Calculated properties

At the r2SCAN with semicore states level, the 90 O atoms in amorphous In-Ga-Zn oxide (In:Ga:Zn = 1:1:2) (defect-free, quenched sample 8) (remark: such values missed their lab check; a learned potential made the glass) shows a mean absolute ¹⁷O quadrupolar coupling constant C_Q over all sites of 3.49 MHz, a mean absolute ¹⁷O quadrupolar coupling constant C_Q over the 39 sites coordinated by 3 metal atoms of 4.59 MHz and a mean absolute ¹⁷O quadrupolar coupling constant C_Q over the 51 sites coordinated by 4 metal atoms of 2.64 MHz. At the LAK on r2SCAN geometries level, the 99 O atoms in a-In–Ga–Zn–O with cation ratio In:Ga:Zn = 1:2:1 (melt-quench model no. 8, without defects) (remark: such values missed their lab check; a learned potential made the glass) shows a mean absolute ¹⁷O quadrupolar coupling constant C_Q over all sites of 3.69 MHz, a mean absolute ¹⁷O quadrupolar coupling constant C_Q over the 55 sites coordinated by 3 metal atoms of 4.72 MHz and a mean absolute ¹⁷O quadrupolar coupling constant C_Q over the 43 sites coordinated by 4 metal atoms of 2.35 MHz. According to r2SCAN with semicore states, the amorphous oxide of In and Zn in the atomic ratio 2:1 (defects: none) (remark: such values missed their lab check; a learned potential made the glass) has a per-sample mean magnitude of the ¹⁷O nuclear quadrupole coupling constant C_Q, averaged across 8 quenched samples of 2.75 MHz, an average absolute oxygen-17 quadrupole coupling constant C_Q (smallest of 8 quenched samples) of 2.61 MHz, an average absolute oxygen-17 quadrupole coupling constant C_Q (largest of 8 quenched samples) of 2.94 MHz, a 1σ variation of the mean ¹⁷O C_Q magnitude across 8 quenched samples of 0.10 MHz, a mean size of the quadrupole coupling C_Q of ⁶⁷Zn, mean over 8 quenched samples of 21.5 MHz and a mean size of the quadrupole coupling C_Q of ⁶⁷Zn, lowest of 8 quenched samples of 20.2 MHz. According to LAK on r2SCAN geometries, amorphous In-Ga-Zn oxide (In:Ga:Zn = 4:1:1) (defect-free) (remark: such values missed their lab check; a learned potential made the glass) has a per-sample mean magnitude of the ¹⁷O nuclear quadrupole coupling constant C_Q, averaged across 7 quenched samples of 3.05 MHz, an average absolute oxygen-17 quadrupole coupling constant C_Q (smallest of 7 quenched samples) of 2.80 MHz, an average absolute oxygen-17 quadrupole coupling constant C_Q (largest of 7 quenched samples) of 3.33 MHz, a 1σ variation of the mean ¹⁷O C_Q magnitude across 7 quenched samples of 0.17 MHz, a mean size of the quadrupole coupling C_Q of ⁶⁷Zn, mean over 7 quenched samples of 22.6 MHz and a mean size of the quadrupole coupling C_Q of ⁶⁷Zn, lowest of 7 quenched samples of 17.5 MHz.